DFT results

Bi12RhTa2ReO28 in P1, (01-1) surface / r²SCAN / surface energy: 0.56 J/m²
orthorhombic copper aluminum oxide (Cu₂Al₂O₅) in #33, (2 0 3) facet / r2SCAN+U (remark: may be polar) / surface energy: 1.32 J/m²